Calculated properties

At the r2SCAN meta-GGA level, zinc-blende beryllia (remark: signs depend on the cell's orientation) shows a r41 of 0.63 pm/V.
According to r2SCAN meta-GGA, ordered Mg0.5Hg0.5S (Pmc21) (remark: signs depend on the cell's orientation) has a r33 of 6.51 pm/V, a r23 of -4.10 pm/V, a r51 of -3.94 pm/V, a r42 of -2.05 pm/V and a r13 of -1.90 pm/V.
According to r2SCAN meta-GGA, Ba2 F1 Nb1 O9 P2 (P21) (remark: signs depend on the cell's orientation) has a r22 of -1.51 pm/V, a r12 of 0.91 pm/V, a r43 of -0.80 pm/V, a r32 of -0.32 pm/V, a r61 of 0.29 pm/V and a r63 of -0.20 pm/V.
According to r2SCAN and r2SCAN+rVV10, SrGa2Te4 (strontium gallium telluride) (I422) (remark: signs depend on the cell's orientation) has a r41 of -0.50 pm/V.
According to r2SCAN meta-GGA, ordered In0.25Al0.75As (P-43m) (remark: signs depend on the cell's orientation) has a r41 of -1.44 pm/V.
At the r2SCAN meta-GGA level, As1 O5 Sb1 (P212121) (remark: signs depend on the cell's orientation) shows a r63 of -0.57 pm/V, a r52 of 0.17 pm/V and a r41 of 0.00 pm/V.
At the r2SCAN meta-GGA level, rhombohedral BiAlO3 (R3c) (remark: signs depend on the cell's orientation) shows a r51 of 15.2 pm/V, a r33 of 12.2 pm/V, a r13 of 10.3 pm/V and a r22 of 5.20 pm/V.
At the r2SCAN meta-GGA level, Ca1 N2 O1 W1 (P1) (remark: signs depend on the cell's orientation) shows a r22 of 8.37 pm/V, a r42 of -8.33 pm/V, a r63 of -6.74 pm/V, a r11 of -5.16 pm/V, a r32 of -5.11 pm/V and a r62 of -3.41 pm/V.
According to r2SCAN meta-GGA, LaMg2TaN4 (Pmn21) (remark: signs depend on the cell's orientation) has a r33 of 3.39 pm/V, a r51 of -1.49 pm/V, a r13 of -1.12 pm/V, a r42 of -0.92 pm/V and a r23 of -0.54 pm/V.
At the r2SCAN meta-GGA level, Mg2InTaO6 (R3) (remark: signs depend on the cell's orientation) shows a r33 of 5.67 pm/V, a r51 of 1.29 pm/V, a r22 of -0.96 pm/V, a r13 of -0.75 pm/V, a r11 of -0.50 pm/V and a r41 of -0.09 pm/V.
According to r2SCAN meta-GGA, ordered Mg0.5Cd0.5S (P-4m2) (remark: signs depend on the cell's orientation) has a r51 of 1.79 pm/V and a r13 of 1.63 pm/V.
According to r2SCAN meta-GGA, AgCu2TaS4 (P-42m) (remark: signs depend on the cell's orientation) has a r63 of 0.44 pm/V and a r41 of 0.24 pm/V.